* Ruddlesden-Popper Ba2ZrO4 (I4/mmm): r2SCAN meta-GGA density ρ 6.02 g/cm³, energy above the lowest-energy combination of other phases -9 meV atom⁻¹, cohesion energy 6.38 eV per atom
* trigonal Mg2O9Ti4 (P-3): r2SCAN meta-GGA density ρ 4.12 g/cm³, cohesion energy 6.39 eV per atom
* NaSr15Cu8O24 (C2): r2SCAN+U density ρ 5.36 g/cm³, energy above the lowest-energy combination of other phases 5 meV atom⁻¹
* tetragonal Ba7Cu16O16Y (I-42m): r2SCANh density ρ 6.02 g/cm³, energy above the lowest-energy combination of other phases 80 meV atom⁻¹
* hexagonal ErGeZn (P6_3/mmc): r2SCAN meta-GGA density ρ 8.67 g/cm³, energy above the lowest-energy combination of other phases -60 meV atom⁻¹, N(EF) 0.14 per eV per atom
* Nb3Te2 (I4/mmm): vdW-DF3-opt2 density ρ 7.95 g/cm³, energy above the lowest-energy combination of other phases -8 meV atom⁻¹, N(EF) 0.52 per eV per atom
* Rb2KAlP2 (Ibam): r2SCAN+rVV10 density ρ 2.79 g/cm³, energy above the lowest-energy combination of other phases -13 meV atom⁻¹, cohesion energy 2.87 eV per atom
* Heusler AlCo2Ti: r2SCAN meta-GGA density ρ 6.50 g/cm³, energy above the lowest-energy combination of other phases -82 meV atom⁻¹, cohesion energy 5.02 eV per atom, N(EF) 0.25 per eV per atom
* cubic AsPa (Fm-3m): r2SCAN+rVV10 density ρ 10.63 g/cm³, energy above the lowest-energy combination of other phases -152 meV atom⁻¹, cohesion energy 6.15 eV per atom, N(EF) 0.80 per eV per atom
* TiSi2O6 (C2/c): r2SCAN meta-GGA density ρ 3.17 g/cm³, energy above the lowest-energy combination of other phases 24 meV atom⁻¹, cohesion energy 6.55 eV per atom
* CeMg2Rh3 (P-3m1): r2SCAN meta-GGA density ρ 8.20 g/cm³, energy above the lowest-energy combination of other phases -7 meV atom⁻¹, cohesion energy 4.62 eV per atom, N(EF) 0.34 per eV per atom
* monoclinic AgLa2OP2 (C2/m): r2SCAN meta-GGA density ρ 6.06 g/cm³, energy above the lowest-energy combination of other phases 4 meV atom⁻¹, cohesion energy 5.27 eV per atom